Calculated properties

Formula & Symmetry & Method & G [GPa] & Young's modulus [GPa] & Poisson coefficient & Crystal density [g cm⁻³] & Bulk modulus under hydrostatic loading [GPa] & A$_{U}$ \\
\hline
Sc$_{5}$In$_{6}$ & Immm & r2SCAN & 25.8 & 68.2 & 0.32 & 5.90 & 62.0 & 4.5 \\